compound & space group & case & method & volume [Å³ per atom] \\
\hline
Y₂CdP₂Br₂ & R3m & -1.5% (0001) biaxial strain & r²SCAN & 28.9 \\
BeLa2Sb2Te & P-6m2 & at 6 GPa & GGA-PBE & 33.9 \\